Calculated properties

At the r2SCAN+D3(BJ) level, C9H9ClN2O2 in P-1 (+2.4% biaxial strain in the (001) plane) shows a hole mass (harmonic mean over directions) of 2.717 m_e, an energy relative to the unstrained cell of 0.542 meV/atom and a mean in-plane stress, positive in tension of 0.374 GPa.
According to GGA-PBEsol, FeCo₂Ni in #119 (ε_biax = +1.6% in the (001) plane, all other strains zero) has a mean distance to the nearest neighbour of 2.479 Å, a shortest distance from Ni to its first shell of neighbours of 2.479 Å and a longest distance from Ni to its first shell of neighbours of 2.509 Å.
At the PET-MAD-S 1.6 (machine-learned potential) level, ZrNbMo2Si2 in Pmn21 shows a formation energy of -0.67 eV per atom.
According to r2SCAN+D3(BJ), hafnium pentatelluride (HfTe₅) in #63 ([100] axis strained uniaxially by -4.5%) has an energy relative to the unstrained cell of 17.05 meV/atom and a uniaxial stress, positive in tension of -4.111 GPa.